Relaxed structures from a DFT study of MgF2 (P42/mnm); rutile-type structure, in shear on (001) along [010]

They can include metastable forms, forms that only their symmetry keeps from distorting, and reference structures, such as a clean host or a free molecule. Many lattices were held, and may come from another functional.

The crystal (MgF2), relaxed in r2SCAN with its shear strain held at 1.4% and its other strains free:
{"group": "P2_1/c", "cell": {"a": 3.035, "b": 4.61, "c": 5.484, "beta": 122.8}, "sites": [["F", "4e", 0.3049, 0.1971, 0.8029], ["Mg", "2a", 0, 0, 0]]}

The crystal (MgF2), relaxed in r2SCAN with its shear strain held at 3.5% and its other strains free:
{"group": "P2_1/c", "cell": {"a": 3.036, "b": 4.614, "c": 5.429, "beta": 121.98}, "sites": [["F", "4e", 0.1927, 0.6964, 0.6978], ["Mg", "2b", 0.5, 0, 0]]}

The crystal (MgF2), relaxed in r2SCAN with its shear strain held at 7% and its other strains free:
{"group": "P2_1/c", "cell": {"a": 3.041, "b": 4.629, "c": 5.33, "beta": 120.69}, "sites": [["F", "4e", 0.1905, 0.6935, 0.2011], ["Mg", "2d", 0.5, 0, 0.5]]}

The crystal (MgF2), relaxed in r2SCAN with its shear strain held at 10.5% and its other strains free:
{"group": "P2_1/c", "cell": {"a": 3.047, "b": 4.65, "c": 5.227, "beta": 119.43}, "sites": [["F", "4e", 0.1904, 0.6887, 0.2066], ["Mg", "2d", 0.5, 0, 0.5]]}

The crystal (MgF2), relaxed in r2SCAN with its shear strain held at 14% and its other strains free:
{"group": "P2_1/c", "cell": {"a": 3.055, "b": 4.674, "c": 5.118, "beta": 118.25}, "sites": [["F", "4e", 0.1912, 0.6826, 0.7139], ["Mg", "2b", 0.5, 0, 0]]}

The crystal (MgF2), relaxed in r2SCAN with its shear strain held at 17.5% and its other strains free:
{"group": "P2_1/c", "cell": {"a": 3.067, "b": 4.704, "c": 5.001, "beta": 117.18}, "sites": [["F", "4e", 0.1925, 0.6753, 0.7225], ["Mg", "2b", 0.5, 0, 0]]}

The crystal (MgF2), relaxed in r2SCAN with its shear strain held at 21% and its other strains free:
{"group": "P2_1/c", "cell": {"a": 3.079, "b": 4.736, "c": 4.881, "beta": 116.16}, "sites": [["F", "4e", 0.1928, 0.6688, 0.7309], ["Mg", "2b", 0.5, 0, 0]]}

The crystal (MgF2), relaxed in r2SCAN with its shear strain held at 24.5% and its other strains free:
{"group": "P2_1/c", "cell": {"a": 3.094, "b": 4.766, "c": 4.761, "beta": 115.2}, "sites": [["F", "4e", 0.3071, 0.1621, 0.7602], ["Mg", "2a", 0, 0, 0]]}

The crystal (MgF2), relaxed in r2SCAN with its shear strain held at 28% and its other strains free:
{"group": "P2_1/c", "cell": {"a": 3.111, "b": 4.803, "c": 4.636, "beta": 114.34}, "sites": [["F", "4e", 0.3077, 0.1554, 0.7514], ["Mg", "2a", 0, 0, 0]]}

The crystal (MgF2), relaxed in r2SCAN with its shear strain held at 31.5% and its other strains free:
{"group": "P2_1/c", "cell": {"a": 3.129, "b": 4.854, "c": 4.5, "beta": 113.66}, "sites": [["F", "4e", 0.1905, 0.6486, 0.2577], ["Mg", "2d", 0.5, 0, 0.5]]}

The crystal (MgF2), relaxed in r2SCAN with its shear strain held at 33.25% and its other strains free:
{"group": "P2_1/c", "cell": {"a": 3.13, "b": 4.924, "c": 4.398, "beta": 113.56}, "sites": [["F", "4e", 0.1863, 0.6449, 0.2631], ["Mg", "2d", 0.5, 0, 0.5]]}

The crystal (MgF2), relaxed in r2SCAN with its shear strain held at 35% and its other strains free:
{"group": "P2_1/c", "cell": {"a": 3.127, "b": 5.045, "c": 4.26, "beta": 113.8}, "sites": [["F", "4e", 0.1802, 0.6399, 0.7705], ["Mg", "2b", 0.5, 0, 0]]}

The crystal (MgF2), relaxed in PBEsol with its shear strain held at 1.4% and its other strains free:
{"group": "P2_1/c", "cell": {"a": 3.056, "b": 4.633, "c": 5.514, "beta": 122.86}, "sites": [["F", "4e", 0.1947, 0.6966, 0.1967], ["Mg", "2d", 0.5, 0, 0.5]]}

The crystal (MgF2), relaxed in PBEsol with its shear strain held at 3.5% and its other strains free:
{"group": "P2_1/c", "cell": {"a": 3.057, "b": 4.636, "c": 5.46, "beta": 122.02}, "sites": [["F", "4e", 0.3081, 0.1965, 0.803], ["Mg", "2a", 0, 0, 0]]}

The crystal (MgF2), relaxed in PBEsol with its shear strain held at 7% and its other strains free:
{"group": "P2_1/c", "cell": {"a": 3.061, "b": 4.65, "c": 5.361, "beta": 120.71}, "sites": [["F", "4e", 0.3102, 0.1937, 0.2999], ["Mg", "2c", 0, 0, 0.5]]}

The crystal (MgF2), relaxed in PBEsol with its shear strain held at 10.5% and its other strains free:
{"group": "P2_1/c", "cell": {"a": 3.068, "b": 4.668, "c": 5.26, "beta": 119.45}, "sites": [["F", "4e", 0.1889, 0.6896, 0.2048], ["Mg", "2d", 0.5, 0, 0.5]]}

The crystal (MgF2), relaxed in PBEsol with its shear strain held at 14% and its other strains free:
{"group": "P2_1/c", "cell": {"a": 3.077, "b": 4.696, "c": 5.149, "beta": 118.29}, "sites": [["F", "4e", 0.1901, 0.6832, 0.2124], ["Mg", "2d", 0.5, 0, 0.5]]}

The crystal (MgF2), relaxed in PBEsol with its shear strain held at 17.5% and its other strains free:
{"group": "P2_1/c", "cell": {"a": 3.087, "b": 4.723, "c": 5.034, "beta": 117.18}, "sites": [["F", "4e", 0.3091, 0.1767, 0.7797], ["Mg", "2a", 0, 0, 0]]}

The crystal (MgF2), relaxed in PBEsol with its shear strain held at 21% and its other strains free:
{"group": "P2_1/c", "cell": {"a": 3.1, "b": 4.756, "c": 4.911, "beta": 116.19}, "sites": [["F", "4e", 0.193, 0.6684, 0.2306], ["Mg", "2d", 0.5, 0, 0.5]]}

The crystal (MgF2), relaxed in PBEsol with its shear strain held at 24.5% and its other strains free:
{"group": "P2_1/c", "cell": {"a": 3.116, "b": 4.784, "c": 4.792, "beta": 115.23}, "sites": [["F", "4e", 0.1923, 0.663, 0.238], ["Mg", "2d", 0.5, 0, 0.5]]}

The crystal (MgF2), relaxed in PBEsol with its shear strain held at 28% and its other strains free:
{"group": "P2_1/c", "cell": {"a": 3.133, "b": 4.825, "c": 4.659, "beta": 114.46}, "sites": [["F", "4e", 0.1928, 0.6554, 0.2481], ["Mg", "2d", 0.5, 0, 0.5]]}

The crystal (MgF2), relaxed in PBEsol with its shear strain held at 35% and its other strains free:
{"group": "P2_1/c", "cell": {"a": 3.134, "b": 5.191, "c": 4.189, "beta": 114.72}, "sites": [["F", "4e", 0.3232, 0.1376, 0.225], ["Mg", "2c", 0, 0, 0.5]]}

The crystal (MgF2), relaxed in PBEsol with its shear strain held at 31.5% and its other strains free:
{"group": "P2_1/c", "cell": {"a": 3.146, "b": 4.897, "c": 4.503, "beta": 113.87}, "sites": [["F", "4e", 0.1895, 0.6487, 0.7577], ["Mg", "2b", 0.5, 0, 0]]}

The crystal (MgF2), relaxed in PBEsol with its shear strain held at 32.41% and its other strains free:
{"group": "P2_1/c", "cell": {"a": 3.148, "b": 4.921, "c": 4.458, "beta": 113.75}, "sites": [["F", "4e", 0.1881, 0.6468, 0.2604], ["Mg", "2d", 0.5, 0, 0.5]]}

The crystal (MgF2), relaxed in PBEsol with its shear strain held at 33.7% and its other strains free:
{"group": "P2_1/c", "cell": {"a": 3.151, "b": 4.974, "c": 4.38, "beta": 113.77}, "sites": [["F", "4e", 0.3141, 0.1439, 0.7354], ["Mg", "2a", 0, 0, 0]]}

The crystal (MgF2), relaxed in PBEsol with its shear strain held at 34.35% and its other strains free:
{"group": "P2_1/c", "cell": {"a": 3.144, "b": 5.057, "c": 4.3, "beta": 114.05}, "sites": [["F", "4e", 0.1819, 0.641, 0.2689], ["Mg", "2d", 0.5, 0, 0.5]]}

The crystal (MgF2), relaxed in RPBE with the lattice free:
{"group": "P4_2/mnm", "cell": {"a": 4.77, "c": 3.125}, "sites": [["F", "4f", 0.1959, 0.8041, 0.5], ["Mg", "2a", 0, 0, 0]]}

The crystal (MgF2), relaxed in RPBE with its shear strain held at 1.4% and its other strains free:
{"group": "P2_1/c", "cell": {"a": 3.125, "b": 4.77, "c": 5.666, "beta": 122.67}, "sites": [["F", "4e", 0.3055, 0.1959, 0.8041], ["Mg", "2a", 0, 0, 0]]}

The crystal (MgF2), relaxed in RPBE with its shear strain held at 3.5% and its other strains free:
{"group": "P2_1/c", "cell": {"a": 3.126, "b": 4.772, "c": 5.61, "beta": 121.83}, "sites": [["F", "4e", 0.1926, 0.6957, 0.6962], ["Mg", "2b", 0.5, 0, 0]]}

The crystal (MgF2), relaxed in RPBE with its shear strain held at 7% and its other strains free:
{"group": "P2_1/c", "cell": {"a": 3.132, "b": 4.78, "c": 5.517, "beta": 120.49}, "sites": [["F", "4e", 0.1906, 0.6944, 0.6978], ["Mg", "2b", 0.5, 0, 0]]}

The crystal (MgF2), relaxed in RPBE with its shear strain held at 10.5% and its other strains free:
{"group": "P2_1/c", "cell": {"a": 3.141, "b": 4.792, "c": 5.421, "beta": 119.19}, "sites": [["F", "4e", 0.19, 0.6922, 0.7009], ["Mg", "2b", 0.5, 0, 0]]}

The crystal (MgF2), relaxed in RPBE with its shear strain held at 14% and its other strains free:
{"group": "P2_1/c", "cell": {"a": 3.154, "b": 4.81, "c": 5.322, "beta": 117.97}, "sites": [["F", "4e", 0.1909, 0.6884, 0.2058], ["Mg", "2d", 0.5, 0, 0.5]]}

The crystal (MgF2), relaxed in RPBE with its shear strain held at 17.5% and its other strains free:
{"group": "P2_1/c", "cell": {"a": 3.173, "b": 4.828, "c": 5.224, "beta": 116.82}, "sites": [["F", "4e", 0.193, 0.6838, 0.2116], ["Mg", "2d", 0.5, 0, 0.5]]}

The crystal (MgF2), relaxed in RPBE with its shear strain held at 21% and its other strains free:
{"group": "P2_1/c", "cell": {"a": 3.197, "b": 4.844, "c": 5.126, "beta": 115.78}, "sites": [["F", "4e", 0.1966, 0.6786, 0.7185], ["Mg", "2b", 0.5, 0, 0]]}

The crystal (MgF2), relaxed in RPBE with its shear strain held at 24.5% and its other strains free:
{"group": "P2_1/c", "cell": {"a": 3.232, "b": 4.853, "c": 5.035, "beta": 114.89}, "sites": [["F", "4e", 0.2018, 0.6736, 0.2258], ["Mg", "2d", 0.5, 0, 0.5]]}

The crystal (MgF2), relaxed in RPBE with its shear strain held at 28% and its other strains free:
{"group": "P2_1/c", "cell": {"a": 3.282, "b": 4.848, "c": 4.962, "beta": 114.15}, "sites": [["F", "4e", 0.2088, 0.6695, 0.7325], ["Mg", "2b", 0.5, 0, 0]]}

The crystal (MgF2), relaxed in RPBE with its shear strain held at 31.5% and its other strains free:
{"group": "P2_1/c", "cell": {"a": 3.375, "b": 4.789, "c": 4.959, "beta": 113.65}, "sites": [["F", "4e", 0.2777, 0.1681, 0.7633], ["Mg", "2a", 0, 0, 0]]}

The crystal (MgF2), relaxed in RPBE with its shear strain held at 35% and its other strains free:
{"group": "P2_1/c", "cell": {"a": 3.513, "b": 4.689, "c": 5.032, "beta": 113.42}, "sites": [["F", "4e", 0.2601, 0.6701, 0.2628], ["Mg", "2a", 0, 0, 0]]}

The crystal (MgF2), relaxed in RPBE with its shear strain held at 29.75% and its other strains free:
{"group": "P2_1/c", "cell": {"a": 3.325, "b": 4.824, "c": 4.953, "beta": 113.89}, "sites": [["F", "4e", 0.2851, 0.1688, 0.7654], ["Mg", "2a", 0, 0, 0]]}
